First-principles data

SiClI₂/Mo₃Si(110) (Si-terminated) by r2SCAN+rVV10//rev-vdW-DF2 (remark: the same calculation in rev-vdW-DF2 missed its lab check) => formation energy (against HCl(g), SiH4(g), HI(g) and H2(g)) -4.30 eV
zinc-blende Si₀.₅Ge₀.₅ in F4̄3m, pair made of interstitial F and P on the Ge site (Fᵢ–P_Ge), an ordered alloy, charge 0, atom: F with 1 Si at 1.77 Å, part of the defect by PBEsol ΔSCF on r2SCAN geometries (remark: such values missed their lab check, which had only other elements; one k-point can split like atoms by about 0.3 eV) => core-level F 1s binding-energy shift (relative to interstitial F at charge -1) 0.74 eV
monoclinic hafnia in P2₁/c, pair made of Ti on the Hf site and N on the O site (Ti_Hf–N_O), charge +2, at a 3-fold site of O, C1 symmetry by HSE06 at r2SCAN's lattice => bond length N-O (at the defect) 1.361 Å
amorphous 3:1:1 indium-gallium-zinc oxide, O atom (bonded to 3 In and 1 Zn; 3.93 Å from the defect) at interstitial H (charge -1; as a hydroxyl; nearest metals In at 2.5 Å, Zn at 2.7 Å, In at 2.7 Å, In at 2.8 Å and Zn at 3.1 Å) by HSE06 on r2SCAN geometries (remark: such values missed their lab check; a learned potential made the glass; it may ionize in a larger cell; metals trap two of the electrons, and in HSE06 such forms are almost never as stable as charge +1; the sign means little, as η is near 1) => quadrupole coupling C_Q of ¹⁷O 2.17 MHz
the aqueous cleavage of the Si-O bond of SiF3-OSiH3 (a cluster model of SiO2) by water (helped by HF), 3 further explicit waters, etchant at 1 mol/L, an alternative to the lowest path found, associative path by LC-ωPBE-D3(BJ)/SMD//B3LYP-D4 (remark: this method missed its lab check) => Gibbs energy barrier at 25 °C (largest rise from the reactants or any minimum reached first) 56.0 kJ/mol
InGaZnO₄ (amorphous, low density, 5.24 g/cm³), Ga atom (bonded to 4 O at 1.82 to 1.85 Å), defect-free, quenched sample 7 by LAK on r2SCAN geometries (remark: such values missed their lab check; a learned potential made the glass; the sign means little, as η is near 1) => quadrupole coupling C_Q of ⁷¹Ga -9.1 MHz
interstitial O in amorphous In-Ga oxide (In:Ga = 3:1), at a site where it rests at charge 0 as a peroxide ion, with O bonded to In at 2.23 Å, In at 2.24 Å, and O bonded to In at 2.07 Å, In at 2.17 Å, Fermi level at the conduction band minimum, against ½O2 by HISS (remark: a learned potential made the glass; not checked against measurements, and a related check on crystals missed; a single hole may be bound too weakly; one site in one model) => formation energy (charge -1) 0.11 eV
Zr(NMe2)4 adsorbed on α-cristobalite SiO2(101) with 2.4 OSiMe3 and 2.4 OH per nm², coverage 0.61 per nm², intact by r2SCAN+rVV10 (remark: one of several forms of this termination) => net Bader charge on the adsorbate 0.02 e, vacuum level shift on adsorption 0.13 eV
pristine NiAl (110) facet, N atom (bonded to 2 H and N) of intact adsorbed N2H4, coverage 1.08 per nm² by r2SCAN ΔSCF on r2SCAN+rVV10 geometries (remark: not checked against measurements) => core-level N 1s binding-energy shift (relative to N bonded to 2 H and N in gaseous N2H4, after adding the adsorbate-free surface's work function) -1.31 eV, initial-state part of the N 1s shift (relative to N bonded to 2 H and N in gaseous N2H4, after adding the adsorbate-free surface's work function) 1.64 eV, final-state (screening) part of the N 1s shift (relative to N bonded to 2 H and N in gaseous N2H4, after adding the adsorbate-free surface's work function) -2.95 eV
SrPd₅ in P6/mmm by HSE06 (remark: not checked against measurements; this method has a lower state, which isn't used) => ballistic conductance per area (across the (0001) plane) 0.767 ×10¹⁵ S/m², ballistic conductance per area (across the (10-10) plane) 0.525 ×10¹⁵ S/m², ballistic conductance per area (across the (11-20) plane) 0.528 ×10¹⁵ S/m², ballistic conductance per area (across the (10-11) plane) 0.738 ×10¹⁵ S/m², ballistic conductance per area (mean over all planes) 0.663 ×10¹⁵ S/m²
osbornite (titanium mononitride), Re on the Ti site (Re_Ti) by r²SCAN (remark: not checked against measurements) => relaxation volume 0.7 Å³, slope of the formation energy with tensile biaxial strain in the (001) plane -20 meV/%, slope of the formation energy with tensile strain under uniaxial stress along [100] -8 meV/%
polar orthorhombic HfO₂ (space group 29) with a cation-site Ce fraction of 6.25%, clamped to the polar phase's (111) plane at 0% biaxial strain, in its own lowest orientation, one quasi-random Hf30Ce2O64 cell by HSE06 on r2SCAN+rVV10 geometries (remark: not checked against measurements) => theoretical band gap (counting any defect levels) 4.01 eV
diamond cubic silicon in Fd3̄m, interstitial H (Hᵢ), charge +1, D3d symmetry, local vibrational mode: the only one, an asymmetric Si-H-Si stretch by RPBE at r2SCAN's lattice (remark: rough, as the stretch pulls hard on its neighbours) => harmonic wavenumber (64-site cell, one k-point) 2090 cm-1
TaN(100) (cubic, clean, distorted), O atom (bonded to Mo, and to Ta of the surface; one of 2 alike) of intact adsorbed MoO2Cl2, coverage 0.65 per nm² by RPBE ΔSCF on r2SCAN+rVV10 geometries (remark: not checked against measurements; the thin slab distorts; the surface is metastable, as it has a lower form; the slab is probably too thin, so it may be 0.4 eV off) => core-level O 1s binding-energy shift (relative to O bonded to Mo in gaseous MoO2Cl2, after adding the adsorbate-free surface's work function) -4.93 eV
the gas-phase reaction In(OEt)3 + HF → InF(OEt)2 + EtOH by PBE0-D3(BJ) (remark: not checked against measurements) => reaction enthalpy at 298 K -29.5 kJ/mol, reaction entropy at 298 K and 1 bar 28 J/(mol K)
isolated Si⁰–Ar⁰ atom pair, lowest electronic state found, head-on collision, by centre-of-mass energy by scalar-relativistic r2SCAN (remark: not checked against measurements) => distance of closest approach (at 1000 eV) 0.4273 Å, distance of closest approach (at 3000 eV) 0.262 Å
gas-phase reaction Co(CO)3(NO) → Co(CO)3 + NO by a collision-limit estimate on ωB97M(2)//PBE0-D3(BJ) (remark: not checked against measurements; the functionals disagree widely; far from the other functionals) => log10 of an upper bound on the high-pressure rate constant in s⁻¹ (200 °C) -16.7, log10 of an upper bound on the high-pressure rate constant in s⁻¹ (300 °C) -10.5, log10 of an upper bound on the high-pressure rate constant in s⁻¹ (400 °C) -6.1
clean Ru(0001), reaction Ta(NMe2)5 → C10H29N5Ta* + H* (by C-H scission; Ta(NMe2)5 = pentakis(dimethylamido)tantalum) at a full inhibitor layer of bis(dimethylamino)dimethylsilane (bound by SiMe2(NMe2)2 → SiC6H17N2* + ½ H2; 1.9 per nm²), 1.57 nm² cell by r2SCAN+rVV10 (remark: not checked against measurements; an unconfirmed saddle; the inhibitors move aside, over an unknown barrier) => transition-state energy (relative to the separated reactants) 1.10 eV, activation barrier (from the adsorbed state) 1.82 eV, shift of the transition-state energy by the inhibitor (inhibited less uninhibited surface, each at its best site) 3.24 eV
reaction of H₃PO₄ with Si(NH₂)₃–NHSi(CH₃)₃ (model compound for SiCN) that cleaves the Si–N linkage in aqueous solution, 3 further explicit waters, etchant at 1 mol/L, associative path by ωB97M-V/C-PCM//B3LYP-D4 (remark: this method missed its lab check) => Gibbs energy of the fourth intermediate relative to the separated reactants (adduct, 25 °C) -37.8 kJ/mol, Gibbs energy of the fifth transition state relative to the separated reactants (H transfer, 25 °C) -36.0 kJ/mol, Gibbs energy of the fifth intermediate relative to the separated reactants (adduct, 25 °C) -31.0 kJ/mol, Gibbs energy of the sixth transition state relative to the separated reactants (Si-O forms, 25 °C) -0.3 kJ/mol, Gibbs energy of the sixth intermediate relative to the separated reactants (adduct, 25 °C) -71.0 kJ/mol, Gibbs energy of the seventh transition state relative to the separated reactants (H transfer, 25 °C) -29.4 kJ/mol
Al incorporated in place of Hf in a stack of (010)-oriented monoclinic HfO₂ between (110)-oriented tungsten electrodes with 5.6 additional O per nm², 3.0 Å from the electrode's outer plane at interface 1, in the monoclinic HfO2, at a site bonded to 6 O, 9.4×10¹³ per cm² by HSE06 (remark: one site in one model; another form of the defect shifts it differently; only its sign was checked against measurements) => shift of the electron barrier (positive if the effective work function rises) 0.12 eV
NH₂ adsorbed on fluorinated β-Ga₂O₃(010) with 2.9 terminal and 8.7 bridging F per nm², coverage 0.73 per nm², intact by r2SCAN+rVV10 (remark: the surface is metastable, as it has a lower form) => shortest bond from adsorbate N to surface Ga 1.96 Å, shortest hydrogen bond (N-H···F, from the adsorbate's H to the acceptor) 1.80 Å, largest change in N-H bond length on adsorption -0.010 Å
titanium monocarbide in Fm3̄m, Zn diffusion via vacancies, on C's site, paired with a vacancy of C by RPBE on r2SCAN geometries (remark: not checked against measurements) => solute-vacancy binding energy (positive if they attract) 0.10 eV
a-Si₃N₄ with 4.3 NH₂/nm² and 4.3 NH/nm², reaction N-H* + MoCl5 → N-MoCl4* + HCl at a full inhibitor layer of hexafluoroacetylacetone (enol) (bound by Hhfac + NH2* → C5HO2F6* + NH3; 1.7 per nm²), less one molecule per cell,, 1.16 nm² cell, gas at 10 Pa by transition-state theory on HSE06-D3(BJ)//r2SCAN+rVV10 (remark: not checked against measurements; its edge-sharing tetrahedra may be unusually reactive; one patch of a glass that a learned potential made; the slab has a lower form; with estimated vibrations) => Arrhenius activation energy of the reaction from the adsorbed state (400 °C) 1.25 eV, log10 of the rate constant of the reaction from the adsorbed state in s⁻¹ (400 °C) 3.8, log10 of the reverse rate constant in s⁻¹ (400 °C) 9.3, log10 of the reaction probability per collision (400 °C) -3.2
Nb5Te4 in I4/m, r2SCAN structure by LAK + Boltzmann transport with a constant relaxation time (remark: the same calculation in r2SCAN missed its lab check on Hall coefficients for a constant mean free path; the mean Hall coefficient's sign depends on the scattering that is assumed) => ordinary weak-field Hall coefficient at 295 K (negative if electron-like) (field along a) -2.05 ×10⁻¹⁰ m³/C, ordinary weak-field Hall coefficient at 295 K (negative if electron-like) (field along c) -4.95 ×10⁻¹⁰ m³/C, ordinary weak-field Hall coefficient at 295 K (negative if electron-like) (averaged over directions) -3.02 ×10⁻¹⁰ m³/C
O vacancy near the interface of SiO₂ on polar GaN surfaces, 3.6 Å into the amorphous SiO2 from interface 1, the Ga face, (0001), of GaN against SiO2, at a site bonded to 2 Si by HSE06 (remark: one site in one model; a metastable level; a nearby site is lower; a lower state of another sort isn't counted; this method missed its lab check; includes rebonding) => vertical level above valence band of GaN (charge 0 to +1) -0.18 eV, relaxation energy after the vertical transition (charge 0 to +1) 2.34 eV, mass-weighted displacement ΔQ between the charge states (+1/0) 17.1 amu^½ Å
amorphous 10:1:1 indium-gallium-zinc oxide, O atom (bonded to 3 In; to 3 In and 1 Zn without the defect; 3.31 Å from the defect) at interstitial H (charge -1; as H on metal; nearest metals In at 1.8 Å, In at 2.0 Å, Ga at 3.2 Å, In at 3.3 Å and Zn at 3.5 Å) by r²SCAN (remark: such values missed their lab check; a learned potential made the glass; usually not the lowest form at this charge) => quadrupole coupling C_Q of ¹⁷O 2.25 MHz, field-gradient asymmetry η 0.65
amorphous TiO₂ with 4.1 OH per 100 Å² of surface, reaction [C6H5N]H* + Hf(NMe2)4 → [C6H5N]Hf(NMe2)3* + HNMe2 (Hf(NMe2)4 = tetrakis(dimethylamido)hafnium) at a full inhibitor layer of aniline (bound by aniline + OH* → C6H6N* + H2O; 2.7 per nm²), less one molecule per cell,, 1.46 nm² cell by r2SCAN+rVV10 (remark: one patch of a glass that a learned potential made) => Bader charge of the reacting H atom at the transition state 0.48 e, Bader charge of the reacting Hf atom at the transition state 2.39 e
amorphous 1:2:1 indium-gallium-zinc oxide, In atom (neighbours O at 2.03, 2.08, 2.12, 2.12 and 2.25 Å; nearest metal Ga at 3.00 Å; 2.3 Å from the defect) at an O vacancy (charge +2; the missing O was bonded to 3 In; nearest metals In at 2.3 Å, In at 2.5 Å, In at 2.7 Å, Ga at 3.3 Å and Ga at 3.9 Å) by r²SCAN (remark: such values missed their lab check, which had only other elements; a learned potential made the glass) => quadrupole coupling C_Q of ¹¹⁵In 314 MHz, field-gradient asymmetry η 0.63
isolated Mn⁰–Zn⁰ atom pair, lowest electronic state found, relative to the separate atoms by scalar-relativistic PBE0 (remark: not checked against measurements) => interaction energy (1.2 Å apart) 38.30 eV, interaction energy (1.3 Å apart) 25.63 eV, interaction energy (1.4 Å apart) 17.21 eV, interaction energy (1.5 Å apart) 11.76 eV, interaction energy (1.6 Å apart) 8.060 eV, interaction energy (1.8 Å apart) 3.878 eV
tungsten disilicide in I4/mmm, free-standing wire, 0.77 nm across and running along [001],, 27 atoms per repeat, as W9Si18 by PBEsol + non-self-consistent spin-orbit coupling on rescaled r2SCAN geometries (remark: run without spin, though it may be magnetic) => density of states at the Fermi level 0.754 states/(eV atom)
the aqueous cleavage of the Si-N bond of Si(NHSiH3)2(OH)-NHSiH3 (a cluster model of silicon nitride) by water, 3 further explicit waters, in pure water, direct path with no adduct by ωB97M-V/SMD//B3LYP-D4 (remark: this method missed its lab check; ωB97M-V's Si-N barriers are far below those from measured etch rates) => gas-phase electronic part of the Gibbs energy barrier at 25 °C 59.1 kJ/mol, continuum solvation part of the Gibbs energy barrier at 25 °C -13.4 kJ/mol, zero-point part of the Gibbs energy barrier at 25 °C 7.7 kJ/mol, thermal enthalpy part of the Gibbs energy barrier at 25 °C -2.1 kJ/mol, entropic (-TΔS) part of the Gibbs energy barrier at 25 °C 48.7 kJ/mol
the reaction cyclo[CH2CH2CH2CH2CH2]* → cyclo[CH2CH2CH2CH2CH]* + H* on W(110) by rev-vdW-DF2 (remark: not checked against measurements) => reaction energy (each species adsorbed separately) -0.76 eV